With PBEsol+DMFT, we obtain for TiSi3C4 in R3m (at 8 GPa) a computed band gap of 1.20 eV.
Calculations on LiTlSSe in I212121 with DFT-r2SCAN yield a cell length a of 5.799 Å, a unit-cell parameter b of 5.954 Å, a c-axis length of 11.80 Å, a mass density of 5.257 g cm⁻³ and an average distance from each atom to its closest neighbor of 2.498 Å.
Calculations on Ba4Mg2Sb3As in Cm with DFT-r2SCAN yield a hole effective mass (harmonic mean over directions) of 0.412 m0.
Calculations on SnSi3 in Cm with PET-OMat-S (machine-learned potential) yield a heat of formation of 0.11 eV/atom.
Calculations on LuRuIn5 in P4/mmm with HISS+SOC yield a near-Fermi-level density of states (DOS, window half-width ≈ 0.2 eV) of 0.296 states/eV per atom.
Calculations on LaSc2Si3 in P4/mmm with DFT-HSE06 (remark: doubtful: the cell is unstable against strain in DFT) yield a bulk elastic modulus of 82 GPa.
With DFT-HSE06, we obtain for NiSbSe in Pmn21 (remark: doubtful: it includes the strain energy of another functional's geometry) a heat of formation of -0.33 eV/atom.
With DFT-HSE06, we obtain for silicon(IV) sulfide in I4/mcm a computed band gap of 0.00 eV.
Calculations on TiNbCN in P4/mmm with BEEF-vdW yield a lowest optical phonon frequency at Γ (imaginary shown as negative) of 224.1 cm-1.
With DFT-HSE06, we obtain for indium orthoarsenate in Cmcm a computed band gap of 3.42 eV.
With DFT-PBEsol, we obtain for CdPb3Se3Te in R3m a lowest optical phonon frequency at Γ (imaginary shown as negative) of 32.00 cm-1.
Calculations on WMoRh2 in Pmm2 with PBEsol+DMFT yield a largest long-lived d-shell local moment in the paramagnetic state of 0.135 Bohr magnetons, a largest instantaneous d-electron local moment of 1.777 Bohr magnetons and an effective mass enhancement of 1.090.
When Cu3SbS4 (famatinite, I-42m) is measured, the density is 4.52 g/cm³. Calculations on Cu3SbS4 in P-43m with DFT-r2SCAN yield a cell length a of 5.373 Å, a mass density of 4.717 g cm⁻³ and an average distance from each atom to its closest neighbor of 2.308 Å.
Calculations on MgIn3O in Pm-3m with DFT-PBEsol (remark: without LO-TO splitting) yield a top zone-centre optical mode of 140 cm-1.
With mTASK, we obtain for InGaTe5 in Cmc21 a conduction-band effective mass of 0.35 m0.
With DFT-PBEsol, we obtain for Ca2H2O2ClBr in P3m1 (remark: without LO-TO splitting) a top zone-centre optical mode of 3596 cm-1.
Calculations on Ga2AlBAs4 in I-42m with PBEsol+D3(BJ) (remark: doubtful: it includes the strain energy of another functional's geometry) yield a heat of formation of -0.16 eV/atom.
With r2SCAN+SOC, we obtain for Mg4AuCu in I422 a volume of 18.8 Å³/atom.
Calculations on NbVS3Te in P3m1 with rVV10 yield a bulk elastic modulus of 49 GPa.
With r2SCAN+D3(BJ), we obtain for TiMo3S5Te3 in P3m1 a cell length a of 3.331 Å, a c-axis length of 25.84 Å, a mass density of 5.877 g cm⁻³ and an average distance from each atom to its closest neighbor of 2.493 Å.
In the lab, C (diamond, Fd-3m) shows a highest zone-centre phonon of 1332 cm⁻¹ (single crystal, Raman). With DFT (LDA), we obtain for carbon in R-3m (remark: doubtful: the k-mesh, or the interpolation on it, may be too coarse; without LO-TO splitting) a top zone-centre optical mode of 1614 cm-1.
Calculations on aluminum orthoarsenate in I-4 (+1% biaxial strain in the (001) plane) with vdW-DF yield a computed band gap of 4.81 eV.
Calculations on Cs2NaAlF6 in Fm-3m with DFT-r2SCAN yield a conduction-band effective mass of 0.47 m0.
Calculations on AuSnSb in F-43m with DFT-HSE06 yield a volume of 26.0 Å³/atom.
With DFT-HSE06, we obtain for Cd2Pt3Si in R-3m a volume of 16.6 Å³/atom.
Calculations on rhombohedral elemental bismuth with r2SCAN-L (remark: doubtful) yield a near-Fermi-level density of states (DOS, window half-width ≈ 0.4 eV) of 0.160 states/eV per atom.
Calculations on Ni2CuAl in I4/mmm (+1% biaxial strain in the (001) plane, other dimensions held) with DFT-PBEsol (remark: without LO-TO splitting) yield a top zone-centre optical mode of 323 cm-1.
Calculations on MgYSc2O in P4/mmm with MACE-MPA-0 (machine-learned potential) yield a polycrystalline shear modulus in the Voigt-Reuss-Hill approximation of 46.08 GPa, a modulus of elasticity (Hill average) of 117.1 GPa, a stiffness matrix element C11 of 116.5 GPa, a stiffness matrix element C12 of 77.73 GPa, a stiffness matrix element C13 of 58.57 GPa and a stiffness matrix element C33 of 141.6 GPa.
With HSE06+D3(BJ), we obtain for 1T-vanadium(IV) sulfide a largest on-site spin moment of 1.138 Bohr magnetons.
With DFT-r2SCAN, we obtain for Heusler TiPd2Sn in Fm-3m a near-Fermi-level density of states (DOS, window half-width ≈ 0.2 eV) of 0.579 states/eV per atom, a mean magnitude of the group velocity on the Fermi surface of 3.711 10⁵ m/s, an isotropically averaged Drude plasma energy of 3.785 eV and a direction-averaged ρλ of 14.02 10⁻¹⁶ Ω m².
Calculations on SrYAgTe3 in Cmcm with DFT (LDA) (remark: doubtful: it includes the strain energy of another functional's geometry) yield a heat of formation of -1.20 eV/atom.
Calculations on TiCd2Sn in P4/mmm with PET-OMAD-S (machine-learned potential) yield a lowest optical phonon frequency at Γ (imaginary shown as negative) of 87.69 cm-1.